First-principles data

MnNiAs (F-43m)
functional: DFT (PBE)
computed energy gap: 0.00 eV

MnCrF5 (C2/c)
functional: r2SCAN+U
computed energy gap: 2.41 eV

KCuMnSe₂ (I-4m2)
functional: hybrid DFT (HSE06)
computed energy gap: 2.56 eV

PbHfF6 (Fm-3m)
functional: hybrid DFT (HSE06)
computed energy gap: 7.08 eV

CeIn₆Ga (Fm-3m)
functional: DFT (r2SCAN)
computed energy gap: 0.00 eV

CaThN₂ (I4₁/amd)
functional: r2SCAN+rVV10
computed energy gap: 1.20 eV

NbOCl₂ (C2/c)
functional: hybrid DFT (HSE06)
computed energy gap: 1.92 eV

TlLaSe₂ (R-3m)
functional: HSEsol
computed energy gap: 1.96 eV

NbSb (P6₃/mmc)
functional: DFT (r2SCAN)
computed energy gap: 0.00 eV

Zr3Rh2IrBi3 (Imm2)
functional: r2SCAN+D4
computed energy gap: 1.20 eV

RaAl₂O₄ (I-4)
functional: DFT (r2SCAN)
computed energy gap: 4.37 eV

CuMnO₃ (P-1)
functional: DFT (PBE)
computed energy gap: 0.00 eV

Cs₂AgAs (Cmcm)
functional: hybrid DFT (HSE06)
computed energy gap: 1.66 eV

RbKO (P-62m)
functional: hybrid DFT (HSE06)
computed energy gap: 3.29 eV

KSrTaO₄ (Cmcm)
functional: hybrid DFT (HSE06)
computed energy gap: 5.04 eV

Rh₄Cu₂P₃ (P-3m1)
functional: DFT (r2SCAN)
computed energy gap: 0.00 eV